α-Al$_2$O$_3$, Si atom occupying an Al lattice site next to an Y atom occupying an Al lattice site, charge -1, atom: Y with 6 O at 2.15 to 2.22 Å and 1 Si at 2.61 Å, part of the defect; r²SCAN; ground-state partial charge on yttrium from Bader analysis: 2.06 e
Y on W's site in amorphous W39Si23N38, mean over sites; r²SCAN (remark: a learned potential made the glass); Y Bader charge: 1.67 e; atomic volume of Y from Bader analysis: 12.9 Å^3; magnetic moment per Y atom: 0 μB; d$_{min}$(Y–X), X = any neighbouring atom: 2.25 Å